When S_{N}–Li_{Al} in wurtzite aluminum nitride (charge 0, spin 1/2, about Cs symmetry, nucleus: N with 3 Al at 1.89 to 1.90 Å and 1 Li at 2.21 Å, with the most spin) is calculated with PBEsol on HSE06 geometries, the isotropic ¹⁴N hyperfine coupling a is 13.4 MHz, the axial ¹⁴N hyperfine coupling b (A∥ = a + 2b) is 25.6 MHz, the quadrupole coupling eQVzz/h of ¹⁴N is 3.77 MHz and the net spin on the atom (in its Voronoi cell) is 0.546 electrons.
When Hᵢ–Mg_{B} in cubic boron nitride (BN) (F4̄3m) (charge -1, spin 1/2, about C3v symmetry, nucleus: N with 4 B at 1.56 to 1.59 Å, 3.14 Å from the atom with the most spin, mean of 3 alike) is calculated with PBEsol on HSE06 geometries (remark: this charge is never the stable one), the isotropic ¹⁴N hyperfine coupling a is 9.08 MHz, the axial ¹⁴N hyperfine coupling b (A∥ = a + 2b) is 0.21 MHz and the net spin on the atom (in its Voronoi cell) is 0.004 electrons.